Simulation summary

According to r²SCAN, CoY2Zn16 (space group R3m) has a G-modulus of 55.9 GPa, a Young's modulus E of 140 GPa, a Poisson ratio of 0.26, a D_calc of 7.32 g/cm^3, a bulk modulus of 96.0 GPa and an elastic anisotropy (universal index) of 0.05.
According to r2SCAN+U, CaCl6InU (space group P-31c) has a m_e* of 2.90 m_0.